Within PBEsol ΔSCF on HSE06 geometries, an O atom (bonded to 3 Zr at 2.08 to 2.25 Å; 5.2 Å from the defect's centre; 4.4 Å into the amorphous ZrO2 from the interface) at an O vacancy (charge +2; 1.7 Å into the amorphous ZrO2 from the interface) in a stack of amorphous ZrO2/amorphous Al2O3 heterostructure (remark: atoms' shifts narrowly missed their lab check; one small model of the interface; includes a wider rearrangement of the stack) is found to have an O 1s binding energy shift with respect to the same atom without the defect of 0.77 eV, an O 1s ΔBE, initial-state part (with defect minus without, same atom) of 0.77 eV and an O 1s ΔBE, final-state part (with defect minus without, same atom) of 0.00 eV.